Crystal; Space group; System; Theory; Remark; Result
ScAlSe3; Cmc21; -; r2SCAN+D3(BJ); -; average volume per atom 23.5 Å³/atom
USbSe; P4/nmm; (100) surface plane, 4.1 Å film; DFT (r2SCAN); -; EA 4.42 eV
ErPdCu4; F-43m; platinum at the palladium position, 1 in 4; hybrid DFT (HSE06); doubtful: the cells may be in different spin or electronic states, so their differences needn't come from the stated change; "DOS near E_F (about ±0.4 eV) 0.386 states/eV per atom; electron spin polarization in an energy window around E_F 4.58 %; net spin magnetic moment per cell 13.39 Bohr magnetons; largest single-site spin moment (m_max) 3.081 Bohr magnetons"
Mg2Sn2GeO8; C2; -; hybrid DFT (HSE06); -; CBM effective mass 0.32 m_0
Ca2RuSi2; C2/m; (010) surface plane, 4.3 Å film; DFT (r2SCAN); -; DOS near E_F (about ±0.2 eV) 0.661 states/eV per atom
ZnTiF6; P-31c; V substituting for Ti, 1 in 6; DFT (r2SCAN); -; "lattice parameter along the a axis 4.953 angstrom; c-axis lattice parameter 9.201 angstrom; mean dopant-site bond length (CN = 6) 1.849 angstrom; volume change per atom -0.550 %"
Hg2SSe; I-42d; (110) surface, 12.7 Å film; hybrid DFT (HSE06); -; EA 4.83 eV
TaZn7; Fm-3m; -; DFT-LDA; -; DOS near E_F (about ±0.4 eV) 0.345 states/eV per atom
Y2InSn2; P4/mbm; (100) surface plane, 15.4 Å film; DFT (r2SCAN); -; "mean NN distance 2.995 angstrom; film thickness measured between the outermost atomic centers 13.93 angstrom; smallest interatomic separation 2.877 angstrom"
Si13C; Imm2; neutral silicon self-interstitial, 28-atom cell, C-rich; DFT-LDA; doubtful: it includes the strain energy of another functional's geometry; formation enthalpy 1.25 eV
V8Mo; I4/mmm; (100) surface plane, 17.9 Å film; DFT (r2SCAN); -; DOS near E_F (about ±0.2 eV) 1.239 states/eV per atom
Y3PtAl3Si2; P-62m; (10-10) surface plane, 5.9 Å film; DFT (r2SCAN); -; DOS near E_F (about ±0.2 eV) 0.311 states/eV per atom
Ti2Ru2NiAl; P3m1; neutral ruthenium-site vacancy (next to 3 Al, 3 Ni, 3 Ru and 5 Ti), 36-atom cell; hybrid DFT (HSE06); -; DOS near E_F (about ±0.4 eV) 0.530 states/eV per atom
ordered Ga0.5Al0.5P0.875As0.125; P1; neutral antisite aluminum on the gallium sublattice (site 2 of 4), 32-atom cell, from the pure elements; SevenNet-0 (machine-learned potential); -; formation enthalpy -0.45 eV
BaLaBi; I4/mmm; (100) surface, 9.9 Å film; DFT (PBEsol); -; DOS near E_F (about ±0.2 eV) 1.274 states/eV per atom
HfCu2; I4/mmm; (110) surface, 4.6 Å film; PET-OMat-S (machine-learned potential); -; surface formation energy 1.42 J/m²